Computed values

ordered SrMg0.5Zn0.5 (1 1 0) (Fm-3m), thickness t = 5.6 Å; DFT (PBEsol); surface energy per unit area 0.5 J m⁻²
AgScSe2 (1 0 0) (P212121), thickness t = 6.0 Å; r²SCAN+D3(BJ) (remark: doubtful: it includes the strain energy of another functional's geometry); surface energy per unit area 0.8 J m⁻²
IrMoZrHf (1 1 0) (F-43m), thickness t = 4.6 Å; DFT-LDA (remark: doubtful: it includes the strain energy of another functional's geometry); surface energy per unit area 2.6 J m⁻²
Sn4FeMn (1 0 0) (I422), thickness t = 9.7 Å; DFT (r2SCAN) (remark: doubtful: it includes the strain energy of another functional's geometry); surface energy per unit area 0.9 J m⁻²
Sc6Mg2N (1 1 1) (Fm-3m), thickness t = 15.7 Å; DFT (r2SCAN); surface energy per unit area 1.3 J m⁻²
MgZnTe2 (Pna21), (010) surface, 4.4 Å film; DFT (r2SCAN); surface energy per unit area 0.3 J m⁻²
GaNiRuMg (1 1 0) (F-43m), thickness t = 8.4 Å; BEEF-vdW (remark: doubtful: it includes the strain energy of another functional's geometry); surface energy per unit area 1.5 J m⁻²
CuSnSb2 (I-42d), (110) surface, 6.5 Å film; hybrid DFT (HSE06) (remark: doubtful: it includes the strain energy of another functional's geometry); surface energy per unit area 0.5 J m⁻²
hexagonal TbH3O3 (P63/m), (0001) surface, 3.5 Å film; DFT (PBEsol); surface energy per unit area 0.3 J m⁻²
CoAsS (0 1 0) (Pmn21), thickness t = 18.1 Å; SevenNet-l3i5 (machine-learned potential); surface energy per unit area 1.7 J m⁻²
brannerite-type Ti2UO6 (1 1 0), thickness t = 3.4 Å; DFT (r2SCAN); surface energy per unit area 0.8 J m⁻²
Sc5CN4 (0 0 1) (I4/m), thickness t = 9.0 Å; HISS (remark: doubtful: it includes the strain energy of another functional's geometry); surface energy per unit area 1.5 J m⁻²
NbAlO4 (0 1 0) (P21212), thickness t = 4.9 Å; SevenNet-l3i5 (machine-learned potential); surface energy per unit area 0.8 J m⁻²
Nb2CN (1 1 0) (Cmc21), thickness t = 4.1 Å; DFT (r2SCAN); surface energy per unit area 2.5 J m⁻²
Au4PtSc5 (1 1 0) (P4/mmm), thickness t = 7.1 Å; hybrid DFT (HSE06) (remark: doubtful: it includes the strain energy of another functional's geometry); surface energy per unit area 1.3 J m⁻²
Tl2PdCl6 (1 1 1) (Fm-3m), thickness t = 11.2 Å; DFT (PBEsol); surface energy per unit area 0.1 J m⁻²